{"formula": "the reaction Ti(CH3)2Cp2* → Ti(CH3)Cp2* + CH3* on N/Ti-terminated TiN(100)", "xc": "RPBE//rev-vdW-DF2", "remark": "the barrier may be too low, as DFT didn't follow the whole path; the top lies below the separated reactants or products", "apparent activation barrier, referenced to the gas-phase reactant [eV]": 0.57}
{"formula": "the reaction CH3CH2I* → CH3CHI* + H* on Rh(111) precovered with 9.9 CO per nm²", "case": "1.01 nm² cell", "xc": "RPBE//rev-vdW-DF2", "apparent activation barrier, referenced to the gas-phase reactant [eV]": 2.58}
{"formula": "scission of surface-bound Mo(PF3)6 into surface-bound Mo(PF3)5 and PF3 on Mo(110) predosed with H to 4.6 atoms/nm²", "case": "1.75 nm² surface supercell", "xc": "optB88-vdW//rev-vdW-DF2", "remark": "the same calculation in rev-vdW-DF2 missed its lab check on clean surfaces' barriers; any barrier to entering the layer is left out; only an estimate, as no saddle converged", "apparent activation barrier, referenced to the gas-phase reactant [eV]": -0.68}
{"formula": "reaction CH3OH* → CH3* + OH* on Ru(10-15) precovered with 2.2 tmm per nm²", "case": "1.35 nm² cell, tmm: trimethylenemethane", "xc": "rev-vdW-DF2", "remark": "this method missed its lab check on clean surfaces' barriers; the layer has a lower arrangement that the search missed; counts from the reactant's rearranged layer; the search may have missed a lower arrangement of the layer", "apparent activation barrier, referenced to the gas-phase reactant [eV]": 0.61, "ΔE_TS relative to the clean surface (gas-phase reference for both) [eV]": 0.45}
{"formula": "reaction Ir(hfac)(CO)2* → Ir(CF3C(O)CC(CF3)O)(CO)2* + H* on Ir(111) precovered with 23.0 B per nm²", "case": "1.61 nm² cell, hfac: hexafluoroacetylacetonate", "xc": "RPBE//rev-vdW-DF2", "remark": "the layer has a lower arrangement that the search missed; the surface itself rearranges; the layer rearranges into a higher form than its reference, and a lower one may exist; the search may have missed a lower arrangement of the layer", "apparent activation barrier, referenced to the gas-phase reactant [eV]": 1.07, "ΔE_TS relative to the clean surface (gas-phase reference for both) [eV]": 0.14}
{"formula": "elementary step *Si3H8 → *SiH3SiH2SiH2 + *H on Si-terminated C54-TiSi2(111) in the presence of 3.7 preadsorbed N(CH3)2 per nm²", "case": "1.36 nm² surface supercell", "xc": "RPBE//rev-vdW-DF2", "remark": "the surface itself rearranges; the layer rearranges into a higher form than its reference, and a lower one may exist; any barrier to entering the layer is left out", "apparent activation barrier, referenced to the gas-phase reactant [eV]": 2.07}
{"formula": "MoOCl3(ads) → MoCl3(ads) + O(ads) on Si-terminated Mo5Si3(110)", "xc": "optB88-vdW//rev-vdW-DF2", "remark": "the same calculation in rev-vdW-DF2 missed its lab check; the barrier may be far too high, as the path may not begin at the reactant's lowest pose", "apparent activation barrier, referenced to the gas-phase reactant [eV]": -2.63}
{"formula": "reaction Ni(EtCp)2* → Ni(cyclo[C(CHCH3)CHCHCHCH])(EtCp)* + H* on Al/Ni-terminated NiAl(110) precovered with 1.8 CH3CH(CH2)CH3 per nm²", "case": "1.64 nm² surface supercell", "xc": "rev-vdW-DF2", "remark": "this method missed its lab check on clean surfaces' barriers; any barrier to entering the layer is left out", "apparent activation barrier, referenced to the gas-phase reactant [eV]": -0.39}
{"formula": "reaction SiH3N(CH3)2* → N(CH3)2* + SiH3* on Co/Si-terminated CoSi(100) precovered with 1.9 (EtCp) per nm²", "case": "1.56 nm² surface supercell", "xc": "RPBE//rev-vdW-DF2", "remark": "only an estimate, as no saddle converged", "apparent activation barrier, referenced to the gas-phase reactant [eV]": 0.56}
{"formula": "the reaction SiH3Cl* → SiH2Cl* + H* on Si-terminated TaSi2(10-12) precovered with 7.9 CH3 per nm²", "case": "1.53 nm² cell", "xc": "r2SCAN+rVV10//rev-vdW-DF2", "remark": "the same calculation in rev-vdW-DF2 missed its lab check on clean surfaces' barriers; the layer has a lower arrangement that the search missed; the surface itself rearranges; any barrier to entering the layer is left out", "apparent activation barrier, referenced to the gas-phase reactant [eV]": -0.39}
{"formula": "elementary step HI* → H* + I* on the (111) surface of NiSi terminated by both Ni and Si, pre-covered with 6.0 I per nm²", "case": "1.16 nm² surface supercell", "xc": "r2SCAN+rVV10//rev-vdW-DF2", "remark": "the same calculation in rev-vdW-DF2 missed its lab check on clean surfaces' barriers", "apparent activation barrier, referenced to the gas-phase reactant [eV]": 0.42}
{"formula": "the reaction SiHCl3* → SiCl3* + H* on Si-terminated tetragonal WSi2(112) precovered with 9.6 CO per nm²", "case": "1.24 nm² cell", "xc": "RPBE//rev-vdW-DF2", "remark": "the layer has a lower arrangement that the search missed; the barrier may be far too high, as the path may not begin at the reactant's lowest pose; the saddle has no imaginary mode on a rigid slab; a structure isn't fully relaxed; the surface itself rearranges; counts from the reactant's rearranged layer; the top may be too high, as its layer is in a higher form than the reactant's; the search may have missed a lower arrangement of the layer; may include a further rebuilding of the surface; the layer is metastable; the saddle is mainly another motion than the bond's breaking", "apparent activation barrier, referenced to the gas-phase reactant [eV]": 2.06, "ΔE_TS relative to the clean surface (gas-phase reference for both) [eV]": 1.20}